Calculated properties

MgHg2Cd2Se5 (space group I-4m2), (1110) surface, ending in MgHg2Cd2Se5 over MgHg2Cd2Se5
functional: r²SCAN+rVV10
E_surf: 0.43 J m-2

Dy2Co(SO4)2(TeO3)2 (space group P-1), (0 1 0)-oriented surface, O termination above O and OTe
functional: r²SCAN+U
E_surf: 0.37 J m-2

Ti3Pd5 (space group P4/mmm), (1 0 0)-oriented surface, half a layer of Ti2Pd2 termination above TiPd3
functional: DFT (r2SCAN)
E_surf: 2.24 J m-2

SrPt2S4 (space group P2_1/m), (0 1 0)-oriented surface, half a layer of PtS2 termination above SrPtS2
functional: DFT (r2SCAN)
E_surf: 0.93 J m-2

Sc3MgIn2 (space group C2/m), (010) surface, ending in Sc3MgIn2 over Sc3MgIn2
functional: DFT (r2SCAN)
E_surf: 1.15 J m-2

MgZn2-type TbTc2, (10-11)-oriented surface, half a layer of Tc termination above TbTc
functional: DFT (r2SCAN)
E_surf: 1.98 J m-2

Ba2TiS4 (space group Pnma), (0 0 1)-oriented surface, Ba termination above 2 S
functional: r²SCAN+rVV10
E_surf: 0.42 J m-2

VS (space group Cmcm), (0 1 0)-oriented surface, S termination above 2 V
functional: DFT (r2SCAN)
E_surf: 1.22 J m-2